Simulation summary

When Br3FHNa5 (space group Cm) is calculated with r2SCAN meta-GGA, the average first-shell bond length around the Na site is 2.728 angstrom.
We ran r2SCAN meta-GGA on ordered Rb1.25Na0.75S (space group Pm) and found that its average first-shell bond length around the Na site is 3.528 angstrom.